crystal	space group	system	measured	theory	remark	work function [eV]
(0 1 0) Nb2WVO8 surface	Cmm2	6.8 Å thick film	-	revPBE	not the ground state	4.71
Tl	P63/mmc	(11-20) surface, 6.9 Å film	Tl (P63/mmc): work function 3.68 eV (photoelectric)	DFT-PBEsol	-	3.81
(0001) Cu3Ga surface	P63/mmc	4.3 Å thick film	-	revPBE+D3(BJ)	-	4.40
TaV4	-	(110)-cut slab, slab thickness ca. 8 Å, Miller indices {321} referred to the underlying cubic lattice	-	DFT-PBEsol	-	4.29
La2MnGa6	-	(111)-cut slab, film thickness ~10 Å, plane indexed on the ordered lattice, Cd replacing the outermost Ga atoms	-	DFT-PBEsol	-	3.91
NbMoSe4	Cm	sheet, 1 layer	-	DFT (LDA)	-	5.73
scandium	-	(111)-cut slab, roughly 8 Å in thickness, outermost Sc sites occupied by Zr	-	DFT-PBEsol	-	4.30
Ti2N2ClBr	-	neutral vacant titanium site (Va_Ti) (site 2 of 2) in a sheet, calculated in a cell of 24 atoms	-	DFT-PBEsol	doubtful	6.63
(1 0 0) LaSbTe surface	P4/nmm	11.1 Å thick film	-	DFT-PBE	-	4.35
(1 0 0) LaNi2Ge2 surface	I4/mmm	8.3 Å thick film	-	DFT (LDA)	-	3.98
(0 1 0) TiNbO4 surface	Cmmm	6.7 Å thick film	-	DFT (LDA)	-	4.40
MoSTe	P63mc	sheet, 2 layers	-	DFT-r2SCAN	doubtful	3.31
(11-20) Co2NiSi6 surface	P-3m1	7.5 Å thick film	-	DFT-r2SCAN	-	5.09
(1 1 0) NiAgCu2 surface	P4mm	7.6 Å thick film	-	DFT-PBEsol	-	4.71
(1 0 0) TaNbTe8 surface	P422	13.0 Å thick film	-	RPBE	-	4.69
(1 0 0) LaNi2P2 surface	I4/mmm	7.9 Å thick film	-	r2SCAN+rVV10	-	3.89